DFT results

formula  space group  method  calculated smallest direct gap [eV]
Ga2InBSb4  #115  HSE06 hybrid DFT  0.258